Formula & Case & Method & Remark & Bond length Ti-N [Å] & Bond length Ti-O (to the surface) [Å] & Height above the adsorbate-free surface's top heavy atom [Å] \\
\hline
hydroxylated anatase TiO$_{2}$ (001) facet with 4.7 singly coordinated OH groups per nm² & Ti atom (in C9H24N3Ti; bonded to 3 N, and to O of the surface) of the adsorbed product of the step O-H* + Ti(NEtMe)4 → O-Ti(NEtMe)3* + HNEtMe, θ = 0.78 nm⁻² & r2SCAN+rVV10 & the real surface's full reconstruction is left out; the product may have lower forms & 1.88 & 1.97 & 2.0 \\